Simulation summary

NbWS4, two-dimensional (2D) nanosheet, -1% uniaxial strain in its plane, at right angles to a shortest lattice vector by PBE → electron work function 5.87 eV
FeCrO4, two-dimensional (2D) nanosheet, +3% uniaxial strain in its plane, at right angles to a shortest lattice vector by PBEsol → electron work function 7.04 eV
SnCuO2, sheet by PBE (remark: doubtful) → electron work function 5.08 eV
TaS2, two-dimensional (2D) nanosheet by LDA → electron work function 5.28 eV
NbS2, sheet, +3% biaxial strain in its plane by r2SCAN → electron work function 6.29 eV
ZrSnTe4, two-dimensional (2D) nanosheet by WC → electron work function 5.22 eV
WNbTe4, two-dimensional (2D) nanosheet, +1% biaxial strain in its plane by PBEsol → electron work function 4.85 eV
ZrTe2, two-dimensional (2D) nanosheet, on the lattice of TiTe2 by WC → electron work function 4.57 eV
FeBi2Se4, two-dimensional (2D) nanosheet, +1.5% biaxial strain in its plane by LDA → electron work function 5.21 eV
VMoS3Se, two-dimensional (2D) nanosheet, on the lattice of WMoS3Se by PBEsol (remark: doubtful) → electron work function 5.89 eV
ordered HfTe1.5S1.5, two-dimensional (2D) nanosheet, +3% biaxial strain in its plane by LDA → electron work function 4.81 eV
BaSnSe2Te, two-dimensional (2D) nanosheet by rev-vdW-DF2 (remark: doubtful) → electron work function 5.77 eV
TiTe2, two-dimensional (2D) nanosheet, on the lattice of MoTe2 by PBEsol → electron work function 4.60 eV
MnCrS2Br2, two-dimensional (2D) nanosheet by AM05 (remark: doubtful) → electron work function 5.12 eV
ZrSnSe4, sheet, +2.4% uniaxial strain in its plane, at right angles to a shortest lattice vector, other dimensions held by PBE → electron work function 5.94 eV
GeSe2, two-dimensional (2D) nanosheet by PBEsol → electron work function 5.54 eV
PtMoSeTe3, two-dimensional (2D) nanosheet by PBEsol (remark: doubtful) → electron work function 4.26 eV
MnFeSSe, two-dimensional (2D) nanosheet by WC (remark: doubtful) → electron work function 4.49 eV
TaSnS2Se2, two-dimensional (2D) nanosheet, -0.8% biaxial strain in its plane by revPBE → electron work function 5.15 eV
FeTe, sheet by r2SCAN (remark: doubtful) → electron work function 4.87 eV
VSeTe, two-dimensional (2D) nanosheet, +3% uniaxial strain in its plane, at right angles to a shortest lattice vector, other dimensions held by PBEsol (remark: doubtful) → electron work function 5.29 eV
NbO2, sheet, -1.6% uniaxial strain along a shortest lattice vector by PBE (remark: doubtful: the cells may differ in a second way, such as a distortion that only some of them made, so their differences needn't come from the stated change) → electron work function 6.98 eV
Sb, sheet by PBE+D3(BJ) (remark: doubtful) → electron work function 3.70 eV
W2HfMoS4Se4, two-dimensional (2D) nanosheet by SCAN (remark: doubtful) → electron work function 5.86 eV
ordered MoSe0.5Te1.5, two-dimensional (2D) nanosheet, +1.5% biaxial strain in its plane by LDA (remark: doubtful) → electron work function 4.70 eV
NiO, two-dimensional (2D) nanosheet by HSE03 (remark: doubtful: this k-mesh is coarse for a metal) → electron work function 5.07 eV
TaAsBr, two-dimensional (2D) nanosheet by MS2 (remark: doubtful) → electron work function 3.87 eV
WRe2S6, two-dimensional (2D) nanosheet by PBEsol → electron work function 4.19 eV
CuO, two-dimensional (2D) nanosheet, +2.4% uniaxial strain in its plane, at right angles to a shortest lattice vector, other dimensions held by LDA → electron work function 5.51 eV
HfTaSn2S8, sheet, -0.75% biaxial strain in its plane by PBEsol → electron work function 5.67 eV
ReSeTe, two-dimensional (2D) nanosheet by LDA (remark: doubtful) → electron work function 4.20 eV
NbSSe, two-dimensional (2D) nanosheet by LDA (remark: doubtful) → electron work function 6.01 eV